* FePt9Zn2 (P4/mmm): r²SCAN + SOC Fe orbital moment for magnetization along the c axis 0.058 μ_B, Fe orbital magnetic moment (spin quantization axis along [110]) 0.055 μ_B
* Ni2PdPt3 (P4/mmm): r²SCAN + SOC Ni orbital moment for magnetization along the c axis 0.036 μ_B, Pd orbital moment for magnetization along the c axis 0.028 μ_B, Ni orbital magnetic moment (spin quantization axis along [110]) 0.006 μ_B, Pd orbital magnetic moment (spin quantization axis along [110]) -0.009 μ_B
* Ag$_2$NiPd$_6$ (Fmmm, No. 69): r²SCAN + SOC m$_L$(Ni) with the spin axis along [1 −0.03 0.77] 0.075 μ_B, m$_L$(Ni) with the spin axis along [1 −0.03 −0.15] 0.079 μ_B
* CoNi$_2$RhSc$_4$ (R$\bar{3}$m, No. 166): r²SCAN + SOC Rh orbital moment for magnetization along the c axis 0.017 μ_B, rhodium orbital moment m$_{orb}$ for S ∥ a 0.016 μ_B
* Al$_5$Ir$_6$Mn (Cmmm, No. 65): r²SCAN + SOC orbital moment μ$_L$ of Mn for b-axis magnetisation 0.043 μ_B, manganese orbital moment m$_{orb}$ for S ∥ a 0.044 μ_B
* Cl$_4$FrMnTl (P2$_1$/m, No. 11): r²SCAN + SOC m$_L$(Mn) with the spin axis along [1 0 0.38] 0.005 μ_B, orbital moment μ$_L$ of Mn for b-axis magnetisation 0.005 μ_B
* GaNiPdPt (F$\bar{4}$3m, No. 216): r²SCAN + SOC Ni orbital magnetic moment (spin quantization axis along [1 $\bar{1}$ 1]) 0.046 μ_B, Ni orbital magnetic moment (spin quantization axis along [110]) 0.042 μ_B
* Fe2Co4Ga2C (I4/mmm): r²SCAN + SOC Fe orbital moment for magnetization along the c axis 0.052 μ_B, C orbital moment for magnetization along the c axis 0.006 μ_B, iron orbital moment m$_{orb}$ for S ∥ a 0.039 μ_B